DFT results

According to PET-OMat-S (machine-learned potential), Ag<sub>2</sub>In<sub>4</sub>BiSbTe<sub>4</sub> (C222) has a polycrystalline transverse sound velocity of 1.535 km s⁻¹ and an elastic-constant Debye temperature T<sub>D</sub> of 154.8 K.
According to EAM (force field), Pd2Pt7AuAg (Cm) has a polycrystalline transverse sound velocity of 1.757 km s⁻¹ and an elastic-constant Debye temperature T<sub>D</sub> of 239.4 K.
At the PET-OMAD-S (machine-learned potential) level, LiAl<sub>2</sub>In<sub>3</sub>S<sub>4</sub>Se<sub>4</sub> (P-4) shows a polycrystalline transverse sound velocity of 2.026 km s⁻¹ and an elastic-constant Debye temperature T<sub>D</sub> of 231.3 K.
At the SevenNet-l3i5 (machine-learned potential) level, Cu4Al3GaO8 (C2/m) shows a polycrystalline transverse sound velocity of 3.587 km s⁻¹ and an elastic-constant Debye temperature T<sub>D</sub> of 546.4 K.
At the PET-MAD-S 1.6 (machine-learned potential) level, In<sub>3</sub>GaBNP<sub>4</sub> (Cm) shows a polycrystalline transverse sound velocity of 2.941 km s⁻¹ and an elastic-constant Debye temperature T<sub>D</sub> of 365.2 K.
According to MACE-MPA-0 (machine-learned potential), Ga<sub>2</sub>Al<sub>3</sub>BSb<sub>6</sub> (Cm) has a polycrystalline transverse sound velocity of 2.262 km s⁻¹ and an elastic-constant Debye temperature T<sub>D</sub> of 248.2 K.
According to SevenNet-0 (machine-learned potential), AgIrAu<sub>10</sub> (P-1) has a polycrystalline transverse sound velocity of 0.888 km s⁻¹ and an elastic-constant Debye temperature T<sub>D</sub> of 115.5 K.
According to DFT (PBEsol), Co<sub>2</sub>Al<sub>3</sub> (R-3m) has a polycrystalline transverse sound velocity of 3.590 km s⁻¹ and an elastic-constant Debye temperature T<sub>D</sub> of 510.6 K.
According to DFT (PBEsol), MnIn (P4/mmm) has a polycrystalline transverse sound velocity of 2.544 km s⁻¹ and an elastic-constant Debye temperature T<sub>D</sub> of 332.2 K.
At the MACE-MPA-0 (machine-learned potential) level, ordered Y4Te0.5Se0.5S4 (P-1) shows a polycrystalline transverse sound velocity of 2.736 km s⁻¹ and an elastic-constant Debye temperature T<sub>D</sub> of 308.4 K.
According to DFT (PBEsol), silver metasilicate (Pmmn) has a polycrystalline transverse sound velocity of 2.171 km s⁻¹ and an elastic-constant Debye temperature T<sub>D</sub> of 313.7 K.
According to PET-MAD-S 1.6 (machine-learned potential), Y<sub>9</sub>ZnGa<sub>2</sub> (Cmmm) has a polycrystalline transverse sound velocity of 2.320 km s⁻¹ and an elastic-constant Debye temperature T<sub>D</sub> of 252.2 K.
According to DFT (PBEsol), CdBe2HgTe4 (I-42m) has a polycrystalline transverse sound velocity of 1.888 km s⁻¹ and an elastic-constant Debye temperature T<sub>D</sub> of 207.5 K.
According to PET-OMAD-S (machine-learned potential), LiCu<sub>2</sub>AgCl<sub>4</sub> (I-4) has a polycrystalline transverse sound velocity of 0.918 km s⁻¹ and an elastic-constant Debye temperature T<sub>D</sub> of 114.0 K.
According to MACE-MPA-0 (machine-learned potential), Ta2Ti3Pt3 (Cmmm) has a polycrystalline transverse sound velocity of 1.596 km s⁻¹ and an elastic-constant Debye temperature T<sub>D</sub> of 212.9 K.
According to HSE06 hybrid DFT, In3Al3GaP2As5 (Cm) has a polycrystalline transverse sound velocity of 2.956 km s⁻¹ and an elastic-constant Debye temperature T<sub>D</sub> of 337.4 K.